Calculated properties

With r2SCAN ΔSCF on HSE06 geometries, we obtain for a Ge atom (bonded to 3 Si at 2.42 to 2.71 Å and 1 Ge at 2.44 Å; 3.5 Å from the defect's centre; 6.5 Å into the Si0.75Ge0.25 from the other interface) at a Si vacancy (charge -2; 8.9 Å into the Si0.75Ge0.25 from the interface) in a stack of Si0.75Ge0.25(001)/SiO2 heterostructure with the Si0.75Ge0.25 epitaxially strained to Si (remark: atoms' shifts narrowly missed their lab check; one small model of the interface; the alloy is an ordered stand-in) a XPS binding-energy shift of Ge 2p from the same atom's defect-free value of -0.98 eV. Calculations on a Ge atom (bonded to 2 Si at 2.40 to 2.41 Å and 1 Ge at 2.58 Å; 2.1 Å from the defect's centre; 2.2 Å into the Si0.5Ge0.5 from the interface) at a Ge vacancy (charge 0; 0.7 Å into the Si0.5Ge0.5 from the interface) in a stack of pseudomorphic Si0.5Ge0.5/Si(001) with PBEsol ΔSCF on HSE06 geometries (remark: atoms' shifts narrowly missed their lab check; one small model of the interface; includes a wider rearrangement of the stack; atoms move off their sites) yield a XPS binding-energy shift of Ge 2p from the same atom's defect-free value of -0.20 eV, a Ge 2p core-level shift in the initial-state approximation, with respect to the same atom in the absence of the defect of 0.07 eV and a final-state (screening) contribution to the Ge 2p binding energy shift relative to the same atom in the defect-free structure of -0.27 eV.